Within r2SCAN+rVV10, rutile HfO2 [P42/mnm] is found to have a crystallographic density D_x of 9.34 g/cc, a ΔE vs. competing phases of 54 meV/atom and a cohesive energy of the solid of 7.94 eV per atom. Experiment gives HfO2 (phase not stated) a density of 10.2 g/cm³ and a cohesive energy of 7.815 eV per atom (heats of formation). Na2Pd3O4 [Immm] was studied in r2SCAN+rVV10, where its crystallographic density D_x equals 6.59 g/cc, its ΔE vs. competing phases equals 3 meV/atom and its cohesive energy of the solid equals 4.02 eV per atom. In experiments on it, the density is 6.49 g/cm³ (orthorhombic, X-ray density, X-ray diffraction). Within r2SCAN meta-GGA, Sr3Ag2Ga9 [Immm] is found to have a crystallographic density D_x of 6.30 g/cc, a ΔE vs. competing phases of 41 meV/atom, a cohesive energy of the solid of 3.03 eV per atom and a density of states at the Fermi level of 0.22 per eV per atom. Within DFT (PBEsol), Sc8Ti9RhB36 [R-3m] is found to have a crystallographic density D_x of 4.40 g/cc, a ΔE vs. competing phases of 21 meV/atom and a density of states at the Fermi level of 0.17 per eV per atom. Within r2SCAN meta-GGA, Y24Al7ReO48 [P1] is found to have a crystallographic density D_x of 5.16 g/cc, a ΔE vs. competing phases of 58 meV/atom and a cohesive energy of the solid of 6.99 eV per atom. Tm2Mn2Co15 [R-3m] was studied in r2SCAN meta-GGA, where its crystallographic density D_x equals 9.19 g/cc, its ΔE vs. competing phases equals 7 meV/atom and its density of states at the Fermi level equals 0.59 per eV per atom. TiGeTe6 [C2/m] was studied in r2SCAN+rVV10, where its crystallographic density D_x equals 6.18 g/cc, its ΔE vs. competing phases equals -13 meV/atom and its cohesive energy of the solid equals 3.34 eV per atom. When TiGeTe6 (monoclinic) is measured, the density is 6.39 g/cm³ (single crystal, 113 K, X-ray density). Within r2SCAN+rVV10, In3Te4 [R-3m] is found to have a crystallographic density D_x of 5.73 g/cc, a ΔE vs. competing phases of 80 meV/atom, a cohesive energy of the solid of 2.91 eV per atom and a density of states at the Fermi level of 0.56 per eV per atom. Within DFT-LDA, YIr3B2 [P6/mmm] is found to have a crystallographic density D_x of 14.68 g/cc, a ΔE vs. competing phases of 3 meV/atom and a density of states at the Fermi level of 0.28 per eV per atom. BaLaZnTe3 [Pnma] was studied in r2SCAN+rVV10, where its crystallographic density D_x equals 6.12 g/cc, its ΔE vs. competing phases equals 134 meV/atom, its cohesive energy of the solid equals 4.06 eV per atom and its density of states at the Fermi level equals 0.35 per eV per atom. MgGa2SnN4 [Pc] was studied in r2SCAN+rVV10, where its crystallographic density D_x equals 5.63 g/cc, its ΔE vs. competing phases equals 14 meV/atom and its cohesive energy of the solid equals 4.44 eV per atom. Within r2SCAN meta-GGA, Ta2Co3Si [P63/mmc] is found to have a crystallographic density D_x of 12.55 g/cc, a ΔE vs. competing phases of 14 meV/atom, a cohesive energy of the solid of 6.19 eV per atom and a density of states at the Fermi level of 0.91 per eV per atom. HgMoTe2 [R3m] was studied in r2SCAN meta-GGA, where its crystallographic density D_x equals 7.85 g/cc, its ΔE vs. competing phases equals 42 meV/atom and its cohesive energy of the solid equals 2.86 eV per atom. Within r2SCAN meta-GGA, BaBi2O4 [C2/m] is found to have a crystallographic density D_x of 6.82 g/cc, a ΔE vs. competing phases of -29 meV/atom and a cohesive energy of the solid of 4.40 eV per atom. SrSnO3 [R-3] was studied in r2SCAN meta-GGA, where its crystallographic density D_x equals 5.74 g/cc, its ΔE vs. competing phases equals 64 meV/atom and its cohesive energy of the solid equals 5.13 eV per atom. As measured, SrSnO3 (orthorhombic, Pnma) has a density of 6.56 g/cm³ (powder, X-ray density). Na2GeS3 [P21/c] was studied in r2SCAN+rVV10, where its crystallographic density D_x equals 2.61 g/cc, its ΔE vs. competing phases equals -10 meV/atom and its cohesive energy of the solid equals 3.59 eV per atom. In the lab, it shows a density of 2.6 g/cm³ (monoclinic, calculated from lattice parameters, X-ray). Within r2SCAN+rVV10, Sn3Te4 [R-3m] is found to have a crystallographic density D_x of 6.41 g/cc, a ΔE vs. competing phases of 0 meV/atom, a cohesive energy of the solid of 3.13 eV per atom and a density of states at the Fermi level of 0.56 per eV per atom. Within r2SCAN meta-GGA, SrLaCuS3 [Pnma] is found to have a crystallographic density D_x of 4.79 g/cc, a ΔE vs. competing phases of 14 meV/atom and a cohesive energy of the solid of 5.05 eV per atom. Within r2SCAN meta-GGA, BaIrGe3 [I4mm] is found to have a crystallographic density D_x of 8.53 g/cc, a ΔE vs. competing phases of -20 meV/atom, a cohesive energy of the solid of 4.72 eV per atom and a density of states at the Fermi level of 0.34 per eV per atom. Within r2SCAN+U, CaLaGaTiO6 [Pc] is found to have a crystallographic density D_x of 5.65 g/cc and a ΔE vs. competing phases of 0 meV/atom. Within r2SCAN meta-GGA, double perovskite LiLa2MoO6 is found to have a crystallographic density D_x of 6.32 g/cc, a ΔE vs. competing phases of 19 meV/atom and a cohesive energy of the solid of 6.22 eV per atom. NaRhSe2 [R-3m] was studied in r2SCAN+rVV10, where its crystallographic density D_x equals 5.88 g/cc, its ΔE vs. competing phases equals 19 meV/atom and its cohesive energy of the solid equals 3.92 eV per atom. SmBiTe3 [R3m] was studied in HSE06+D3, where its crystallographic density D_x equals 7.53 g/cc and its ΔE vs. competing phases equals 71 meV/atom. Within rev-vdW-DF2, InSiSe3 [P-31m] is found to have a crystallographic density D_x of 5.02 g/cc and a ΔE vs. competing phases of -48 meV/atom. Within DFT (PBEsol), Zr4BN3 [Pm-3m] is found to have a crystallographic density D_x of 7.04 g/cc, a ΔE vs. competing phases of 53 meV/atom and a density of states at the Fermi level of 0.32 per eV per atom. SmAg2Si2 [I4/mmm] was studied in r2SCAN meta-GGA, where its crystallographic density D_x equals 7.47 g/cc, its ΔE vs. competing phases equals -25 meV/atom and its density of states at the Fermi level equals 0.20 per eV per atom. Within r2SCAN+rVV10, Sc10Sn3Sb3 [P-62m] is found to have a crystallographic density D_x of 5.32 g/cc, a ΔE vs. competing phases of 0 meV/atom, a cohesive energy of the solid of 4.70 eV per atom and a density of states at the Fermi level of 0.72 per eV per atom. Within r2SCAN meta-GGA, Mg14CdZnO16 [P4/mmm] is found to have a crystallographic density D_x of 4.17 g/cc, a ΔE vs. competing phases of 37 meV/atom and a cohesive energy of the solid of 4.99 eV per atom. Ba3Ta2O8 [R-3m] was studied in r2SCAN meta-GGA, where its crystallographic density D_x equals 6.59 g/cc, its ΔE vs. competing phases equals 51 meV/atom and its cohesive energy of the solid equals 6.68 eV per atom. Within r2SCAN meta-GGA, CdIn2S4 [Fd-3m] is found to have a crystallographic density D_x of 4.81 g/cc, a ΔE vs. competing phases of -36 meV/atom and a cohesive energy of the solid of 3.33 eV per atom. In the lab, it shows a density of 4.934 g/cm³ (spinel, X-ray density). Within r2SCAN meta-GGA, RbCdAuS2 [Pcca] is found to have a crystallographic density D_x of 5.50 g/cc, a ΔE vs. competing phases of 0 meV/atom and a cohesive energy of the solid of 3.08 eV per atom. Within r2SCAN meta-GGA, Sr2PoO [R-3m] is found to have a crystallographic density D_x of 6.14 g/cc, a ΔE vs. competing phases of 345 meV/atom and a cohesive energy of the solid of 4.18 eV per atom.